Calculated properties

Crystal	Symmetry	System	Theory	Remark	Result
Sn4S5Se2Te	Cm	under biaxial strain of +2.25% in the (001) plane, other dimensions fixed	r2SCAN	-	nearest-neighbor distance averaged over all atoms 2.650 angstrom; minimum distance from Sn to its nearest neighbors 2.586 angstrom; longest Sn–neighbour distance in the first coordination sphere 2.910 angstrom
Cu2InSn	P4/mmm	-	PBEsol	-	average Fermi velocity 10.29 10⁵ m/s
MgHgCl4	P-4m2	at 1 GPa	PET-OMat-S+D3(BJ) (machine-learned potential)	-	V/N 24 Å^3/atom
SrAl2	Fd-3m	on the lattice of BaAl2	PET-OMat-S (machine-learned potential)	-	longitudinal wave velocity of the polycrystalline aggregate 4.922 km/s; transverse sound velocity v_t of the polycrystalline aggregate 3.252 km/s; θ_D from the mean sound velocity 357.9 K
HfSnO4	P-4m2	-	LAK	doubtful: it includes the strain energy of another functional's geometry	formation energy per atom -2.9 eV per atom
ScInN2	P4/mmm	-	r2SCAN	-	m_e* 0.13 m0
ZnFeO2	P4/mmm	-	MACE-MPA-0 (machine-learned potential)	-	C44 48.51 GPa; polycrystalline Poisson's ratio ν (Hill average) 0.395; longitudinal wave velocity of the polycrystalline aggregate 5.758 km/s; transverse sound velocity v_t of the polycrystalline aggregate 2.399 km/s; θ_D from the mean sound velocity 367.6 K
Zr3HfO8	Pmm2	+3% uniaxial strain parallel to [001]	PET-MAD-S 1.6 (machine-learned potential)	-	strain energy 8.246 meV atom⁻¹; longitudinal stress in uniaxial tension (+) or compression (−) 7.486 GPa
Sb2O3 (antimony trioxide)	-	freestanding sheet	HSE06	-	E_vac − E_CBM 1.8 eV
NbMoCN	P3m1	uniaxially strained by +1.5% along [0001], zero transverse strain	LAK	-	N(E) within ~0.2 eV of E_F 0.274 states/eV per atom; average Fermi velocity 3.637 10⁵ m/s
Zn2AsI	R3m	-	PBE+D3(BJ)	-	lattice parameter along the a axis 4.177 angstrom; lattice parameter c 21.39 angstrom; mass density 5.127 g/cm^3; nearest-neighbor distance averaged over all atoms 2.481 angstrom
CuCrSe2 (copper chromium diselenide)	R-3m	-	r2SCAN	-	calculated E_gap 0.0 eV
SnSi5	Imm2	-	GFN1-xTB (tight binding)	-	G_Hill 39.46 GPa; VRH-averaged elastic modulus E 102.4 GPa; polycrystalline Poisson's ratio ν (Hill average) 0.297; empirical-model Hv 5.958 GPa; longitudinal wave velocity of the polycrystalline aggregate 6.664 km/s; transverse sound velocity v_t of the polycrystalline aggregate 3.578 km/s
SiGe7	P-43m	biaxially strained by +1.6% in the (111) plane	LDA	without LO-TO splitting	ω_max(Γ) 383 cm-1
Co4N	Pm-3m	on the lattice of Mn4N	PBEsol	-	incompressibility 234 GPa
Ga2AsN	R3m	-	PBE	doubtful	polarization-averaged intraband plasma energy 2.329 eV; basal-plane Drude plasma energy ħω_p 2.637 eV